Computed values

[SG4] BaAu₂GaGe (space group No. 119), In substituting for Ga, In doping level: 20%: density of states within about 0.4 eV of the Fermi level = 0.487 states/eV per atom
[rigid-ion Morse (force field)] Ba3CaO4 (space group Pm-3m): longitudinal speed of sound in a polycrystal = 4.364 km/s, transverse speed of sound in a polycrystal = 2.424 km/s, elastic Debye temperature = 299.9 K
[r²SCAN] Y₈Si₅As (space group No. 82): lattice constant a = 8.776 Å, lattice constant c = 8.782 Å
[HSE] MgTl₂Cl₄ (space group No. 12): lattice constant a = 13.24 Å, lattice constant b = 3.879 Å, lattice constant c = 8.372 Å, β of the conventional cell = 113.7 °
[SevenNet-l3i5 (machine-learned potential)] Hf3ZrO8 (space group I-42m), Sc substituting for Zr, 1 in 5: substitution energy = 1.58 eV
[GGA-PBEsol] Ta4Nb4Cr12Co3Ni (space group C2/m): density = 10.29 g/cm³, mean distance to the nearest neighbour = 2.508 Å, lattice constant a = 9.825 Å, lattice constant b = 9.436 Å, lattice constant c = 8.176 Å, β of the conventional cell = 123.7 °
[GGA-PBEsol] Cs₂UO₄ (space group No. 139), (100)-oriented surface, film thickness 8.7 Å: surface energy = 0.48 J/m²
[BLYP] Zr₄NbGa₃ (space group No. 140): density of states within about 0.4 eV of the Fermi level = 1.004 states/eV per atom
[HISS] FePt₂ (space group No. 141), (001)-oriented surface, film thickness 5.7 Å: net moment = 1.45 μB per atom
[evGW@r2SCAN] La₃AlO₆ (space group No. 36), Se substituting for O (site 3 of 4), on 1 of 24 sublattice sites: computed widest gap near the Fermi level = 6.820 eV, computed gap between filled and empty levels = 6.820 eV
[r2SCAN0] Ca₃Mg₅C₁₆ (space group No. 69): computed band gap = 4.21 eV
[HSE] Al₂Se₃ (space group No. 44): computed band gap = 2.51 eV [experimental value: Al2Se3 (defect wurtzite, P63mc): band gap = 3.1 eV (300 K)]
[r2SCAN+rVV10] Mg₂Zn₂S₃Te (space group No. 8): mean electron mass = 0.22 electron masses
[DFT-LDA] TiFePt₂ (space group No. 139), (100)-oriented surface, film thickness 7.7 Å (remark: doubtful): density of states within about 0.2 eV of the Fermi level = 1.089 states/eV per atom, spin polarisation near the Fermi level = -48.86 %, largest spin moment on one atom = 2.915 μB
[HSE] anti-CdI2-type Ta₂C, Ga substituting for Ta, Ga doping level: 16.7%: density of states within about 0.4 eV of the Fermi level = 0.300 states/eV per atom
[GGA-PBEsol] Co₂AlSi₂ (space group No. 164), Sn substituting for Co, on 1 of 12 sublattice sites: density of states within about 0.4 eV of the Fermi level = 0.265 states/eV per atom
[HSE] CrWN2 (space group Cm): density of states within about 0.4 eV of the Fermi level = 0.214 states/eV per atom, largest spin moment on one atom = 2.928 μB
[r²SCAN] Y₃Sc₅S₈ (space group No. 166), Bi substituting for Sc (site 1 of 3), on 1 of 10 sublattice sites: density of states within about 0.4 eV of the Fermi level = 0.428 states/eV per atom
[WC] hcp Y (space group No. 194): density of states within about 0.4 eV of the Fermi level = 1.668 states/eV per atom
[GGA-PBEsol] ordered FeSi₁.₇₅Ge₀.₂₅ (space group No. 44): transverse speed of sound in a polycrystal = 3.817 km/s, elastic Debye temperature = 519.4 K
[HSE] TiSi₂ (space group No. 153), Re substituting for Ti, on 1 of 9 sublattice sites: density of states within about 0.4 eV of the Fermi level = 0.254 states/eV per atom
[r²SCAN] Mo₄SSe₄Te₃ (space group No. 8), neutral Mo-on-Se antisite (site 4 of 4), calculated in a cell of 24 atoms: net spin moment of the cell = 2 μB, largest spin moment on one atom = 1.879 μB
[HSE] Sn₂Si₆C₇Ge (space group No. 8), N substituting for C (site 2 of 7), on 1 of 14 sublattice sites (remark: doubtful: the cell isn't fully relaxed): substitution energy = 0.13 eV
[HSE] Fe₂RhPd (space group No. 123), neutral Rh-on-Fe antisite, vs. pure elements, 32 atoms/cell (remark: doubtful: it includes the strain energy of another functional's geometry): defect formation energy = 0.19 eV
[HSE] Ba₃SrTa₂O₉ (space group No. 164): computed widest gap near the Fermi level = 5.050 eV, computed gap between filled and empty levels = 5.050 eV
[PET-OMat-S (machine-learned potential)] Ir₄Rh₅ (space group No. 139), (100)-oriented surface, film thickness 8.1 Å: surface energy = 2.52 J/m²
[HSE] Hf2NbZr3GeSi2 (space group Amm2) (remark: doubtful: the cell and its end members may not have kept one structure): energy of mixing from Hf3Zr3GeSi2 and Nb3Zr3GeSi2 in the P-62m structure = -14.01 meV/atom
[r²SCAN] Zr₄C₂SbAs (space group No. 187): density of states within about 0.4 eV of the Fermi level = 0.442 states/eV per atom
[HSE] Mg₂Cd₄SeS₄Te (space group No. 8): mean distance from Se to its 4 nearest neighbours = 2.631 Å, mean distance from S to its 4 nearest neighbours = 2.543 Å
[GGA-PBEsol] ScHfZr₂ (space group No. 62): density of states within about 0.4 eV of the Fermi level = 1.022 states/eV per atom
[HSE06+D3] HfSn₂Se₆ (space group No. 162), 2D form, 2 monolayers: computed band gap = 1.14 eV
[DFT-LDA] ZnGa2Se4 (space group P-42m), Bi substituting for Se, 1 in 16 (remark: doubtful: the moment doesn't fit the electron count, so bands are partly filled on this k-mesh): net spin moment of the cell = 0.744 μB, largest spin moment on one atom = 0.270 μB